Simulation summary

Crystal & Space group & System & Method & Result \\
\hline
ordered Hf0.5Zr0.5S2 & P2/m & nanosheet, 1-layer slab & PET-MAD-S 1.6+D3(BJ) (machine-learned potential) & cleaving energy 0.3 J/m2 \\
Cd2HgS2Se & P3m1 & neutral antisite Cd on the Hg sublattice, calculated in a cell of 24 atoms & PBE & average outward relaxation of the first-neighbor shell around the defect -0.029 Å; max. displacement of host atoms 0.034 Å \\
ordered K0.5Na0.5MgAs & Pmm2 & S dopant on an As site (site 2 of 2), -1.5% biaxial strain in the (100) plane, 1/8 doping & PBEsol & unit cell dimension a 4.387 Å; lattice parameter b 4.513 Å; c 7.353 Å; ⟨d⟩ from the doped site to its 4 NNs 2.573 Å; volume change per atom 0.608 % \\
anticotunnite Na2S & - & (0 0 1) surface plane, 16.6 Å thick film & HSE06@PBE & valence band maximum below the vacuum level 4.7 eV \\